1. orthorhombic CoNiAl2 [Pmma, orthorhombic]: LAK density of states N(E) averaged over approximately EF ± 0.2 eV 0.544 states/eV per atom
2. hexagonal Zr3CrAl3Si2 [P-62m, hexagonal]: LDA (VWN) net spin moment 0.10 μB/atom
3. tetragonal Zr2CuAu3 [P4mm, tetragonal]: HSE06 hybrid DFT calculated energy band gap 0.00 eV
4. orthorhombic GaAl5As6 [Pmm2, orthorhombic]: DFT (PBEsol) (remark: without LO-TO splitting) ω_max(Γ) 378 cm-1
5. orthorhombic WCu [Pmma, orthorhombic], constrained to the WIr lattice: DFT (PBEsol) average nearest-neighbor distance 2.665 angstrom, mean Cu-site bond distance (CN = 12) 2.748 angstrom
6. tetragonal Na2MgTiS4 [I-42m, tetragonal]: DFT (PBEsol) calculated energy band gap 1.67 eV
7. In2Ga3P5 [Imm2]: WC calculated energy band gap 1.10 eV [experiment: Ga0.6In0.4P (alloy, F-43m): optical gap = 1.85 eV (continuous film 3-3.5 nm thick on GaP(111), made by In ion implantation and annealing, optical absorption edge extrapolation)]
8. tetragonal Sc4In3N7 [I4/mmm, tetragonal], 57% unlike-species pairs, I4/mmm ordering: vdW-DF-C09 calculated minimum direct band gap 0.526 eV
9. cubic Sr2UZnO6 [Fm-3m, cubic]: r2SCAN meta-GGA (remark: without LO-TO splitting) ω_max(Γ) 793 cm-1
10. CuPbSiP3 [Cm]: PET-OMat-S (machine-learned potential) volume per atom 21.3 Å³/atom
11. tetragonal Tl2NiCl5 [I4mm, tetragonal]: mTASK largest atomic spin magnetic moment 0.927 μB
12. monoclinic Co4Pd3Mn2 [C2/m, monoclinic]: HSE06 hybrid DFT calculated energy band gap 0.00 eV